DFT results

NbMo3 (space group Immm) / r2SCAN, from the Fermi surface / ⟨ω_p⟩: 7.46 eV
KBaTa2O6 (space group P4/mmm) / r2SCAN, from the Fermi surface / ⟨ω_p⟩: 3.80 eV
NaTa2Se4 (space group Imm2) / r2SCAN, from the Fermi surface / ⟨ω_p⟩: 2.28 eV
TaAu3 (space group Pm-3m) / r2SCAN, from the Fermi surface / ⟨ω_p⟩: 2.46 eV
La2GaAs (space group Cmcm) / r2SCAN, from the Fermi surface / ⟨ω_p⟩: 2.15 eV
Ti4N (space group C2/m) / r2SCAN, from the Fermi surface / ⟨ω_p⟩: 2.57 eV
SrCu5P3 (space group Cmcm) / r2SCAN, from the Fermi surface / ⟨ω_p⟩: 3.43 eV
Cr2SiB2 (space group Cmmm) / r2SCAN, from the Fermi surface / ⟨ω_p⟩: 3.06 eV
Li2Sr3Nb4O13 (space group I4/mmm) / r2SCAN, from the Fermi surface / ⟨ω_p⟩: 2.94 eV
La3PbC (space group Pm-3m) / r2SCAN+rVV10, from the Fermi surface / ⟨ω_p⟩: 2.94 eV
Zr3TiN4 (space group R-3m) / r2SCAN, from the Fermi surface / ⟨ω_p⟩: 6.79 eV
Nb3Se2 (space group I4/mmm) / r2SCAN, from the Fermi surface / ⟨ω_p⟩: 4.14 eV
NbAu (space group P4/nmm) / r2SCAN, from the Fermi surface / ⟨ω_p⟩: 3.18 eV
BaPt2Al (space group Pnma) / r2SCAN, from the Fermi surface / ⟨ω_p⟩: 3.79 eV
Sc3SiS2 (space group Immm) / r2SCAN, from the Fermi surface / ⟨ω_p⟩: 4.14 eV
In3Se2 (space group R-3m) / r2SCAN+rVV10, from the Fermi surface / ⟨ω_p⟩: 3.15 eV